Computed values

VPt3 in Pm-3m, +1% uniaxial strain parallel to [111] / r2SCAN+SOC (remark: doubtful) / total magnetic moment per atom 0.3 μB/atom; vs experiment: unstrained VPt3 (Cu3Au type, Pm-3m): saturation moment per atom = 0.0253 μB (atomically ordered)